| crystal | symmetry | system | theory | remark | result |
|---|---|---|---|---|---|
| LaCoZn₆ | P4/mmm | - | vdW-DF-cx | not the ground state | density of states within about 0.2 eV of the Fermi level 0.863 states/eV per atom; spin polarisation near the Fermi level -13.17 %; largest spin moment on one atom 0.536 μB |
| Ta₅Cd₂C₃ | R3̄m | - | PBEsol | - | density of states within about 0.2 eV of the Fermi level 0.409 states/eV per atom |
| La₂Rh₃Cd | R3̄m | - | vdW-DF3-opt1 | - | density of states within about 0.2 eV of the Fermi level 0.618 states/eV per atom |
| Ti₅RuFe₄ | P4/mmm | uniaxial strain ∥ [110]: +2.4%, transverse dimensions constant | PBEsol | - | density of states within about 0.2 eV of the Fermi level 0.352 states/eV per atom; energy relative to the unstrained cell 6.890 meV/atom; uniaxial stress, positive in tension 7.802 GPa |
| Au₄Cu₂Li₃ | C2/m | - | HSE06 | - | density of states within about 0.2 eV of the Fermi level 0.212 states/eV per atom |
| KCo₂S₂ | I4/mmm | - | r2SCAN | - | density of states within about 0.2 eV of the Fermi level 0.442 states/eV per atom; spin polarisation near the Fermi level -88.49 %; largest spin moment on one atom 2.223 μB |
| ordered AuMg₀.₅Zn₀.₅ | P4/mmm | - | GAM | - | density of states within about 0.2 eV of the Fermi level 0.264 states/eV per atom; mean Fermi velocity 12.37 10⁵ m/s |
| LaSc₂Si₄ | Immm | -0.5% (001) biaxial strain | vdW-DF-C09 | - | density of states within about 0.2 eV of the Fermi level 0.440 states/eV per atom |
| ZrIrNiSn | R3m | - | LDA (VWN) | - | density of states within about 0.2 eV of the Fermi level 0.766 states/eV per atom; mean Fermi velocity 3.092 10⁵ m/s |
| Co₃NiAl₆ | Amm2 | - | r2SCAN | - | density of states within about 0.2 eV of the Fermi level 0.211 states/eV per atom; spin polarisation near the Fermi level 5.48 %; largest spin moment on one atom 1.071 μB |
| ZrTaS₂Te₂ | P3m1 | uniaxial strain ∥ [11̄00]: -3.6%, transverse dimensions constant | rev-vdW-DF2 | - | density of states within about 0.2 eV of the Fermi level 0.589 states/eV per atom; energy relative to the unstrained cell 11.48 meV/atom; uniaxial stress, positive in tension -4.096 GPa |
| MnFe₂Al | P4/mmm | - | optB86b-vdW+SOC | - | density of states within about 0.2 eV of the Fermi level 0.877 states/eV per atom; largest spin moment on one atom 2.106 μB; largest orbital moment on one atom, in size 0.054 μB |